When the nickel oxide Ni$_3$O$_4$ (space group Fd-3m, cubic) (at 8 GPa) is calculated with r²SCAN+rVV10, the density of states within about 0.4 eV of the Fermi level is 0.352 states/eV per atom and the largest spin moment on one atom is 1.652 μB.